Computed values

AuSn (P4/mmm), (110) surface, 14.6-Å-thick slab by PBEsol => density of states within about 0.2 eV of the Fermi level 0.418 states/eV per atom
IrPd3As8 (R-3), (0001) surface, 3.5-Å-thick slab by r2SCAN => density of states within about 0.2 eV of the Fermi level 0.411 states/eV per atom
Co2Pt2Cu (Imm2) by r2SCAN => density of states within about 0.2 eV of the Fermi level 0.727 states/eV per atom, spin polarisation near the Fermi level -57.08 %, largest spin moment on one atom 2.103 μB
Rh4PdAl5 (P4/mmm) by HSE06 => density of states within about 0.2 eV of the Fermi level 0.199 states/eV per atom
LiCaCoH6, (110)-oriented film, thickness of about 9 Å, with substitution of the outermost H by Br by vdW-DF2 => density of states within about 0.2 eV of the Fermi level 0.161 states/eV per atom
HfTa2NbN4 (P3m1) by HSE06 => density of states within about 0.2 eV of the Fermi level 0.158 states/eV per atom
Mg6Pt5Ag, (001)-oriented film, ~14 Å thick ({101} of the parent tetragonal lattice) by HISS => density of states within about 0.2 eV of the Fermi level 0.222 states/eV per atom
Ta5Ru (Cmmm) by r2SCAN => density of states within about 0.2 eV of the Fermi level 0.772 states/eV per atom
Zr2VN2 (C2/m), (110) surface, 4.1-Å-thick slab by PBEsol => density of states within about 0.2 eV of the Fermi level 0.666 states/eV per atom
YPd2Au8 (C2/m), (100) surface, 14.4-Å-thick slab by r2SCAN+rVV10+SOC => density of states within about 0.2 eV of the Fermi level 0.357 states/eV per atom
LaPtAs (P-6m2), (11-20) surface, 8.7-Å-thick slab by PBEsol => density of states within about 0.2 eV of the Fermi level 0.422 states/eV per atom
Au2Ag8In (C2/m), (100) surface, 14.2-Å-thick slab by AM05 => density of states within about 0.2 eV of the Fermi level 0.267 states/eV per atom
TiAlN2 (R-3m) by HSE06 => density of states within about 0.2 eV of the Fermi level 0.240 states/eV per atom, mean Fermi velocity 6.744 10⁵ m/s
Sr2Ag2Ge, (010)-oriented film, ~12 Å thick, indexed on the ordered crystal's axes by HSE06 => density of states within about 0.2 eV of the Fermi level 0.340 states/eV per atom
LaTaSi3, (11-20)-oriented film, ~9 Å thick, indexed on the ordered crystal's axes by r2SCAN => density of states within about 0.2 eV of the Fermi level 0.667 states/eV per atom
MgYNi2Ga2 (P-3m1), (10-10) surface, 10.8-Å-thick slab by r2SCAN => density of states within about 0.2 eV of the Fermi level 0.637 states/eV per atom
Ti3NbC2N2 (R3m) by PBEsol => density of states within about 0.2 eV of the Fermi level 0.358 states/eV per atom, shear modulus (Hill average) 199.8 GPa, Young's modulus (Hill average) 488.2 GPa, elastic constant C11 549.7 GPa, elastic constant C12 149.0 GPa, elastic constant C13 178.1 GPa
Zr2MoGe6 (C222), (001) surface, 20.6 Å film by HSE06 (remark: doubtful) => density of states within about 0.2 eV of the Fermi level 0.322 states/eV per atom
AgSn2Se3 (Immm), (010) surface, 5.7-Å-thick slab by r2SCAN (remark: doubtful) => density of states within about 0.2 eV of the Fermi level 0.416 states/eV per atom
PdCrO4 (Cmmm), (100) surface, 9.4-Å-thick slab by PBEsol => density of states within about 0.2 eV of the Fermi level 0.448 states/eV per atom, spin polarisation near the Fermi level 46.72 %, largest spin moment on one atom 1.502 μB
Zr3N2 (R3m), (11-20) surface, 4.8-Å-thick slab by LDA => density of states within about 0.2 eV of the Fermi level 0.846 states/eV per atom
CoPt5Ni6 (Immm), (001) surface, 11.2-Å-thick slab by PBEsol => density of states within about 0.2 eV of the Fermi level 1.409 states/eV per atom, spin polarisation near the Fermi level -55.75 %, largest spin moment on one atom 1.948 μB
Rh2NiSn (Fm-3m), (110) surface, 8.6-Å-thick slab by HSE06 => density of states within about 0.2 eV of the Fermi level 0.307 states/eV per atom, spin polarisation near the Fermi level 7.86 %, largest spin moment on one atom 1.375 μB
YSc2Sb3 (I4/mmm), (100) surface, 6.3-Å-thick slab by r2SCAN (remark: doubtful) => density of states within about 0.2 eV of the Fermi level 0.406 states/eV per atom
TaRuGe (P-6m2), (11-20) surface, 10.6-Å-thick slab by r2SCAN => density of states within about 0.2 eV of the Fermi level 0.773 states/eV per atom
TaWSi4 (P4/mmm), (110) surface, 6.8-Å-thick slab by r2SCAN => density of states within about 0.2 eV of the Fermi level 0.660 states/eV per atom
TaRu3Al2 (P4/mmm), (110) surface, 6.5-Å-thick slab by r2SCAN (remark: doubtful) => density of states within about 0.2 eV of the Fermi level 0.868 states/eV per atom
SrScP, (100)-oriented film, ~10 Å thick, indexed on the ordered crystal's axes by vdW-DF3-opt1 => density of states within about 0.2 eV of the Fermi level 0.861 states/eV per atom
NiS2 (Pnnm) by r2SCAN+rVV10 => density of states within about 0.2 eV of the Fermi level 0.753 states/eV per atom
Zr2In (C2/m), (100) surface, 11.5-Å-thick slab by HSE06 => density of states within about 0.2 eV of the Fermi level 0.517 states/eV per atom
Pd4Au4Bi, (100)-oriented film, ~9 Å thick, indexed on the ordered crystal's axes by LDA => density of states within about 0.2 eV of the Fermi level 0.504 states/eV per atom
TaAlN2 (P3m1), (11-20) surface, 7.8-Å-thick slab by PBEsol => density of states within about 0.2 eV of the Fermi level 0.321 states/eV per atom